First-principles data

formula	space group	case	method	remark	result
ZnTe	F-43m	Lomer edge dislocation, Burgers vector 1/2⟨110⟩, line along ⟨110⟩, glide plane (001), lowest core structure found, dipole array with cores 21 Å apart	r²SCAN	not checked against measurements; the crystal between the cell's cores is strongly sheared	shortest Zn-Te bond (at the Te core) 2.52 Å; longest Zn-Te bond (at the Te core) 2.92 Å; Te-Te bond length (at the Te core) 2.90 Å
Si(100)-(2×1):Cl with one Cl per dimer atom	-	etch step (*Si)2SnCl2 → the surface without it + SnCl2(g) (SnCl2 leaving; once the site has reacted with 1 Cl2; Sn in place of the reacting Si atom), cell area 1.18 nm²	rev-vdW-DF2//r²SCAN+rVV10	r2SCAN+rVV10 missed its lab check on desorption; includes the strain of a crowded layer	reaction energy (to the separated products) 0.57 eV
zinc-blende SiGe	F4̄3m	vacancy–H defect pair (V_Si–Hᵢ), an ordered alloy, charge 0, spin 1/2, about Cs symmetry, nucleus: Si with 4 Ge at 2.40 to 2.41 Å, 2.4 Å from the atom with the most spin, mean of 2 alike	r²SCAN on HSE06 geometries	-	net spin on the atom (in its Voronoi cell) 0.038 electrons
elementary step SiCl₃CH₃* → SiCl₂CH₃* + Cl* at the Co/Si-terminated (100) surface of CoSi	-	-	harmonic transition-state theory on optB88-vdW//rev-vdW-DF2	the same calculation in rev-vdW-DF2 missed its lab check on barriers; DFT didn't follow the whole path	log10 of the backward rate constant in s⁻¹ (300 °C, per site at unit coverages) 1.5; log10 of the reaction probability per collision from the gas (300 °C) -0.9
reaction Ru(MeCp)2(g) + 5 chd(g) → Ru(s) + 5 C6H6(g) + 6 C2H4(g)	-	chd: 1,3-cyclohexadiene	ωB97M(2) with measured sublimation enthalpies	the same calculation in ωB97M-V missed its lab check	reaction enthalpy at 298 K 0.90 eV
near-interface N vacancy in SiO₂/GaN(11̄00)	-	depth 4.4 Å in GaN from interface 2, 4 Ga nearest neighbours	HSE06	one site in one model; this method missed its lab check	mass-weighted displacement ΔQ between the charge states (+3/+1) 7.9 amu^½ Å
vacant Si site on the Si-terminated (021) facet of ZrSi₂ in the C49 structure	-	unreconstructed	r²SCAN + transition-state theory with r²SCAN vibrations	this method missed its lab check on pure metals' adatoms; another, rearranged cut of this plane is lower; this ideal face wouldn't be stable in equilibrium	log10 of the defect's own diffusion coefficient in cm²/s at 300 °C (along [100]) -10.2; log10 of the surface mass-transport diffusivity δD in cm³/s at 100 °C (along [100], stoichiometric crystal) -27.7; log10 of the surface mass-transport diffusivity δD in cm³/s at 300 °C (along [100], stoichiometric crystal) -21.5; log10 of the surface mass-transport diffusivity δD in cm³/s at 400 °C (along [100], stoichiometric crystal) -19.8
reaction Ru(Cp)* → Ru(cyclo[CCHCHCHCH])* + H* on Al-terminated RuAl(100)	-	-	rev-vdW-DF2	this method puts whole depositions too far uphill	reaction energy (each species adsorbed separately) 1.01 eV
fcc Ir(111)–fcc Ir(111) contact with a bcc Ta(110) interlayer 4 monolayers thick	-	lowest layer named first, shared in-plane supercell holding 6:5:6 surface cells, peak strain 0.9%, angle between close-packed rows across the lower interface 19°, across the upper 19°, metal on the two sides in twinned orientations	r²SCAN	this method missed its lab check; an idealized interface	work of adhesion (between the Ta and the upper Ir) 5.73 J/m²
a-Si₃N₄ slab terminated by NH₂ (4.3 nm⁻²) and NH (4.3 nm⁻²)	-	reaction Ru(tmm)(CO)3 → Ru(tmm)(CO)2* + CO (Ru(tmm)(CO)3 = tricarbonyl(trimethylenemethane)ruthenium) at a full inhibitor layer of hexafluoroacetylacetone (enol) (bound by Hhfac + NH2* → C5HO2F6* + NH3; 1.7 per nm²), less one molecule per cell,, surface cell area 1.16 nm², p = 10 Pa	transition-state theory on HSE06-D3(BJ)//r²SCAN+rVV10	not checked against measurements; an unconfirmed saddle; its edge-sharing tetrahedra may be unusually reactive; one patch of a glass that a learned potential made; the slab has a lower form; with estimated vibrations	log10 of the net rate per site in s⁻¹, ignoring competing reactions (150 °C) -14.0; log10 of the net rate per site in s⁻¹, ignoring competing reactions (250 °C) -11.4; log10 of the net rate per site in s⁻¹, ignoring competing reactions (350 °C) -9.5
amorphous InGaZnO_x (In/Ga/Zn molar ratio 1/1/4)	-	Zn atom (bonded to 4 O; 3.84 Å from the defect) at interstitial H (charge -1; as a hydroxyl; nearest metals Zn at 2.4 Å, Zn at 2.5 Å, Ga at 2.5 Å, Ga at 2.8 Å and In at 3.2 Å)	HSE06 on r²SCAN geometries	such values missed their lab check; a learned potential made the glass; it may ionize in a larger cell; metals trap two of the electrons, and in HSE06 such forms are almost never as stable as charge +1; includes a lasting rearrangement of the glass	quadrupole coupling C_Q of ⁶⁷Zn 40.3 MHz
amorphous InGaZnO4 of low density (4.75 g/cm³)	-	O vacancy holding one H (charge 0; as H on metal; the missing O was bonded to 2 In and 1 Ga; nearest metals Ga at 1.7 Å, In at 1.9 Å, Ga at 3.3 Å, In at 3.4 Å and Zn at 3.7 Å)	HSE06 on r²SCAN geometries	not checked against measurements; a learned potential made the glass; this form is never the stable one in HSE06	standard deviation of the whole ESR pattern from In, Ga and H hyperfine splittings 689.7 mT; standard deviation of the whole ESR pattern from In, Ga and H hyperfine splittings (without the nucleus that adds most) 25.6 mT; participation ratio of the spin (as a share of a cell of about 170 atoms) 0.018